DFT results

RbBaAs (space group P6_3/mmc, hexagonal), using the KBaAs cell parameters by optPBE-vdW → computed energy gap 0.7 eV
Na2MoBr6 (space group R-3, rhombohedral), uniaxial strain ∥ [11-20]: -3% by rVV10 → min. optical phonon freq. at Γ (imag. as negative) 31.35 cm^-1